First-principles data

When Sc₉Ni₅Ge₈ (Immm, #71) (r²SCAN geometry, a < b < c setting) is calculated with r2SCAN + Boltzmann transport with a constant mean free path (remark: this method missed its lab check; a component's sign depends on the scattering that is assumed; may not be converged; so anisotropic that a polycrystal's value can lie far from the mean), the initial slope dρ_H/dB of the ordinary Hall resistivity for B ∥ a at 295 K (negative if electron-like) is 6.57 ×10⁻¹⁰ m³/C, the ordinary Hall coefficient R_0 at 295 K in a weak field parallel to b (negative for electron-like carriers) is -1.26 ×10⁻¹⁰ m³/C, the R_H (ordinary, B → 0, B ∥ c, T = 295 K, negative if electron-like) is 1.10 ×10⁻¹⁰ m³/C and the ordinary ⟨R_H⟩ (295 K, B → 0, orientation average) is 2.14 ×10⁻¹⁰ m³/C.
When the reaction [C5H13O2Si]* + Ru(tmm)(CO)3 → [C5H13O2Si]Ru(tmm)(CO)2* + CO (Ru(tmm)(CO)3 = tricarbonyl(trimethylenemethane)ruthenium) at a full inhibitor layer of trimethoxy(propyl)silane (bound by Si(nPr)(OMe)3 + H* → SiC5H13O2* + CH4O; 2.0 per nm²) on a-WO₃ surface (4.1 OH nm⁻²) representing the native oxide of tungsten (supercell area of 1.46 nm²) is calculated with r2SCAN+rVV10 (remark: not checked against measurements; one patch of a glass that a learned potential made), the final-state energy with products adsorbed, relative to reactants at infinite separation is 0.81 eV and the overall reaction energy, separated reactants to separated products is 1.11 eV.
We ran transition-state theory on ωB97M-V//r2SCAN+rVV10 on the reaction Ge2H6 → GeH2(GeH3)* + H* on 2×1 reconstruction of the Si₀.₅Ge₀.₅ (100) surface terminated with one chlorine per dimerized atom (1.22 nm² slab cell, gas phase at 10 Pa) (remark: r2SCAN+rVV10 missed its lab check on sticking probabilities; a lower, reacted state exists; one random arrangement of the alloy; the product can fall back, so it assumes a further step that takes 1 s; with estimated vibrations) and found that its log₁₀ of the net reaction rate per surface site (s⁻¹) at 150 °C, side reactions ignored is -19.4, its log₁₀ of the net reaction rate per surface site (s⁻¹) at 250 °C, side reactions ignored is -15.7, its log₁₀ of the net reaction rate per surface site (s⁻¹) at 350 °C, side reactions ignored is -13.8 and its log₁₀ of the net reaction rate per surface site (s⁻¹) at 450 °C, side reactions ignored is -13.6.
We ran HSE06+D3(BJ)//r2SCAN+rVV10 on a 6-atom Cu cluster on bare bixbyite In2O3(111) (putative global minimum, unreacted with the surface) (remark: the same calculation in r2SCAN+rVV10 missed its lab check) and found that its binding energy per atom relative to isolated adatoms (positive = bound) is 0.26 eV and its E_b = (E_slab + n E_atom − E_cluster/slab)/n is 2.56 eV.